Simulation summary

When NaMg2Al2SbTe4 in C2 is calculated with derived from HSE06, and from the study of doping limits (r2SCAN+rVV10, against HSE06's band edges), the span between the two doping limits is 0.77 eV.